Calculated properties

r²SCAN predicts that anatase HfO2 [I41/amd] (-0.5% biaxial strain in the (001) plane) (remark: doubtful) has a hole effective mass (harmonic mean over directions) of 1.118 m_e. TPSS gives CsCuO₂ [#63] (+1.5% (001) biaxial strain) (remark: doubtful) a hole effective mass (harmonic mean over directions) of 2.328 m_e. PBE gives delafossite AgTaN₂ a hole effective mass (harmonic mean over directions) of 0.334 m_e. PBEsol gives LaYAl₂O₆ [#44] (+1.8% shear deformation between [001] and [100]) (remark: doubtful) a hole effective mass (harmonic mean over directions) of 1.615 m_e. PBE gives a sheet of SbNbC2 (+2.4% uniaxial strain in its plane, at right angles to a shortest lattice vector, other dimensions held) a hole effective mass (harmonic mean over directions) of 0.689 m_e. PBEsol gives tantalum pentoxide [#59] a hole effective mass (harmonic mean over directions) of 2.181 m_e. PBEsol predicts that LaLuAl₂O₆ [#121] (-1.2% (100) biaxial strain) has a hole effective mass (harmonic mean over directions) of 1.014 m_e, an E_strain of 4.197 meV atom⁻¹ and an average in-plane stress (tensile positive) of -5.545 GPa. LDA predicts that Al₄Ga₃As₇ [#160] (+2.25% shear deformation between [1-100] and [0001]) has a hole effective mass (harmonic mean over directions) of 0.130 m_e. vdW-DF-C09 gives ordered TiSn₀.₅Si₀.₅O₄ [#47] (at 8 GPa) a hole effective mass (harmonic mean over directions) of 1.783 m_e. PBEsol gives InAl₂As₃ [#156] a hole effective mass (harmonic mean over directions) of 0.157 m_e, a Voigt–Reuss–Hill shear modulus of 34.34 GPa, a Young's modulus E in the Hill approximation of 87.79 GPa, a c11 of 118.1 GPa and a c12 of 42.87 GPa. PBEsol gives rhombohedral indium oxide (+1.5% shear deformation between [1-100] and [0001]) (remark: doubtful) a hole effective mass (harmonic mean over directions) of 1.573 m_e. PBEsol predicts that ordered Sn₀.₅Si₀.₅O₂ [#44] (remark: doubtful) has a hole effective mass (harmonic mean over directions) of 3.028 m_e. MS2 predicts that Tl₂CdSnTe₄ [#121] (ε = +1.5% along [110], all other strain components zero) has a hole effective mass (harmonic mean over directions) of 0.469 m_e. LDA predicts that ordered In₁.₅Ga₀.₅S₃ [#146] (-3% (0001) biaxial strain) (remark: doubtful: the gap is so narrow that the bands may be inverted) has a hole effective mass (harmonic mean over directions) of 0.551 m_e. optB88-vdW gives Ba₂ZrPbO₆ [#225] (remark: doubtful) a hole effective mass (harmonic mean over directions) of 1.290 m_e. r²SCAN predicts that ordered ScGa₀.₅Al₀.₅O₃ [#146] (remark: doubtful) has a hole effective mass (harmonic mean over directions) of 1.949 m_e.